First-principles data

Task: estimate the r2SCAN result for LaMoN3 (#6).
Answer: effective electron mass in the b direction 0.28 m₀, me* at 4° from [101] 0.43 m₀ and me* at 6° from [10−1] 1.6 m₀

Task: estimate the r2SCAN+U+rVV10 result for Rb2MnCl5 (#107).
Answer: electron eff. mass (ab plane) 2.5 m₀

Q: What does r2SCAN+U give for La2CoRuO8 (#2)?
A: The electron effective mass at 5° from the normal to the bc plane is 0.67 m₀, the me* at 10° from [011] is 3.1 m₀ and the electron effective mass m* along a direction tilted 27° from the reciprocal axis b* is 3.8 m₀.

Task: estimate the r2SCAN+rVV10 result for ordered Mg0.5Zn0.5Te (#31).
Answer: effective electron mass in the a direction 0.15 m₀, conduction-band effective mass along c 0.18 m₀ and effective electron mass in the b direction 0.19 m₀

Task: estimate the r2SCAN+U result for Li3Ti2V2O8 (#12).
Answer: effective electron mass in the b direction 0.91 m₀, electron effective mass in a direction tilted 12 degrees from the perpendicular to the ab plane 2.0 m₀ and effective mass of electrons at an angle of 12° to the crystallographic a axis 4.8 m₀

Q: What does r2SCAN+rVV10 give for NbS2Br2 (#2)?
A: The me* at 6° from [1−10] is 0.71 m₀, the me* at 3° from [110] is 1.8 m₀ and the electron effective mass in a direction tilted 5 degrees from the perpendicular to the ab plane is 14 m₀.

Q: What does r2SCAN+U+rVV10 give for KPbMnCl5 (C2/c)?
A: The electron effective mass in a direction tilted 16 degrees from the perpendicular to the ab plane is 2.2 m₀, the effective mass of electrons at an angle of 16° to the crystallographic a axis is 4.0 m₀ and the effective electron mass in the b direction is 5.5 m₀.

Q: What does r2SCAN+rVV10 give for C7H16N2O (#18)?
A: The conduction-band effective mass along c is 0.94 m₀, the effective electron mass in the b direction is 1.0 m₀ and the effective electron mass in the a direction is 3.3 m₀.

Task: estimate the r2SCAN result for silica (#15).
Answer: electron effective mass me* at 4° from c 0.60 m₀, electron effective mass at 4° from the normal to the bc plane 0.63 m₀ and effective electron mass in the b direction 0.64 m₀
Experimentally, SiO2 (amorphous) has an electron mass of 0.5 m_e (film, tunnelling effective mass, thermally grown thin oxide, Fowler-Nordheim tunnelling).

Task: estimate the r2SCAN result for LuY3O6 (C2).
Answer: conduction-band effective mass along c 0.54 m₀, effective electron mass in the b direction 0.54 m₀ and conduction-band effective mass along the bc-plane normal 0.55 m₀

Task: estimate the r2SCAN+rVV10 result for K3AcPu2S6 (C2/m).
Answer: effective electron mass in the a direction 6.3 m₀ and effective electron mass in the b direction 8.1 m₀

Q: What does r2SCAN give for Li2CuHgCl6 (#1)?
A: The me* at 11° from [10−1] is 7.1 m₀ and the effective mass of electrons at an angle of 18° to the crystallographic a axis is 30 m₀.

Q: What does r2SCAN+rVV10 give for Sr2GeSe2S2 (Ama2)?
A: The effective electron mass in the a direction is 0.48 m₀, the conduction-band effective mass along c is 0.51 m₀ and the effective electron mass in the b direction is 0.74 m₀.

Task: estimate the r2SCAN+rVV10 result for K3Tm3US8 (#166).
Answer: electron eff. mass (ab plane) 6.9 m₀

Task: estimate the r2SCAN+rVV10 result for Rb3YNp2Se6 (#12).
Answer: effective electron mass in the b direction 0.36 m₀, electron effective mass at 9° from the normal to the bc plane 0.53 m₀ and electron effective mass me* at 9° from c 0.74 m₀

Q: What does r2SCAN+U give for NiPtTeO6 (P42nm)?
A: The electron eff. mass (ab plane) is 0.52 m₀ and the conduction-band effective mass along c is 0.92 m₀.

Task: estimate the r2SCAN result for Na2HoYS4 (#10).
Answer: electron effective mass in a direction tilted 5 degrees from the perpendicular to the ab plane 0.76 m₀ and electron mass transverse to that direction 0.52 m₀

Q: What does r2SCAN+rVV10 give for LiMgSeI (#160)?
A: The electron eff. mass (ab plane) is 0.25 m₀ and the conduction-band effective mass along c is 0.29 m₀.

Q: What does r2SCAN give for high-pressure clinoenstatite (MgSiO3) (C2/c)?
A: The electron effective mass me* at 5° from c is 0.40 m₀, the effective electron mass in the b direction is 0.44 m₀ and the electron effective mass at 5° from the normal to the bc plane is 0.46 m₀.

Task: estimate the r2SCAN+U result for Sr6Co3FeO12 (#5).
Answer: me* at 6° from [10−1] 15 m₀ and me* at 15° from [101] 18 m₀

Task: estimate the r2SCAN result for Ra4LaIr3O12 (#12).
Answer: effective electron mass in the a direction 1.1 m₀ and effective electron mass in the b direction 4.2 m₀

Task: estimate the r2SCAN+rVV10 result for Cs2CuNbS4 (Fddd).
Answer: effective electron mass in the a direction 1.3 m₀, effective electron mass in the b direction 4.0 m₀ and conduction-band effective mass along c 5.4 m₀

Task: estimate the r2SCAN result for WN2 (P6422).
Answer: electron eff. mass (ab plane) 0.27 m₀ and conduction-band effective mass along c 0.45 m₀

Q: What does r2SCAN give for Sr2ZnMoO6 (C2/m)?
A: The effective electron mass in the b direction is 1.6 m₀, the electron effective mass me* at 3° from c is 1.8 m₀ and the electron effective mass at 3° from the normal to the bc plane is 3.7 m₀.

Task: estimate the r2SCAN+rVV10 result for MgNpBr6 (#12).
Answer: [101]-direction electron mass 2.8 m₀

Task: estimate the r2SCAN+U+rVV10 result for CsBiCo2Cl8 (#148).
Answer: electron eff. mass (ab plane) 9.0 m₀

Q: What does r2SCAN give for KTeOF3 (P21)?
A: The effective electron mass in the b direction is 1.2 m₀ and the conduction-band effective mass along c is 5.9 m₀.

Q: What does r2SCAN give for Rb2K2RuO4 (#12)?
A: The effective electron mass in the b direction is 28 m₀ and the effective mass of electrons at an angle of 9° to the crystallographic a axis is 28 m₀.

Q: What does r2SCAN give for TlCdGaF6 (Imma)?
A: The effective electron mass in the a direction is 0.78 m₀, the effective electron mass in the b direction is 0.95 m₀ and the conduction-band effective mass along c is 1.8 m₀.

Q: What does r2SCAN+rVV10 give for Na2CaNpCl8 (#10)?
A: The effective electron mass in the b direction is 6.4 m₀ and the me* at 3° from [101] is 22 m₀.

Task: estimate the r2SCAN+rVV10 result for KAlP2S6 (Fdd2).
Answer: conduction-band effective mass along c 0.41 m₀, effective electron mass in the a direction 1.1 m₀ and effective electron mass in the b direction 1.4 m₀

Task: estimate the r2SCAN result for NaZnInF4 (#11).
Answer: electron effective mass perpendicular to the ab plane 0.51 m₀, effective electron mass in the a direction 1.1 m₀ and effective electron mass in the b direction 1.6 m₀